Calculated properties

[optB88-vdW] CoNiCd2 (#123): density of states within about 0.2 eV of the Fermi level = 0.866 states/eV per atom, mean Fermi velocity = 2.391 10⁵ m/s
[r²SCAN] beta-TiCu3: longest distance from Ti to its first shell of neighbours = 2.693 Å
[HSEsol] TiGeO4 (#119), +2.4% biaxial strain in the (001) plane: computed band gap = 3.90 eV
[MACE-MPA-0 (machine-learned potential)] CoCr2SnO6 (#146) (remark: without LO-TO splitting): highest zone-center phonon frequency = 645 cm-1
[LDA] CaCu2SiS4 (#121) (remark: without LO-TO splitting): highest zone-center phonon frequency = 525 cm-1
[GGA-PBEsol] Au (#225), +0.75% uniaxial strain along [111]: resistivity times mean free path, ρλ (in the basal plane) = 8.301 10⁻¹⁶ Ω m², resistivity times mean free path, ρλ (along c) = 8.464 10⁻¹⁶ Ω m², energy relative to the unstrained cell = 0.071 meV/atom, uniaxial stress, positive in tension = 0.410 GPa
[r²SCAN] RbKAlF5 (#47), +3% shear strain between [010] and [100]: energy relative to the unstrained cell = 0.727 meV/atom, shear stress = 0.458 GPa
[LDA] InGa5Sb6 (#115): computed band gap = 0.00 eV
[optB88-vdW] ZrGaAl2 (#139): density of states within about 0.2 eV of the Fermi level = 0.316 states/eV per atom, mean Fermi velocity = 6.661 10⁵ m/s
[GGA-PBEsol] Ni2AuSn2 (#156), at 6 GPa (remark: without LO-TO splitting): highest zone-center phonon frequency = 261 cm-1
[SCAN] Ta2Rh (I4/mcm) (remark: doubtful: it includes the strain energy of another functional's geometry): formation energy = -0.36 eV/atom
[HISS+SOC] TeBr3 (#8): computed smallest direct gap = 2.950 eV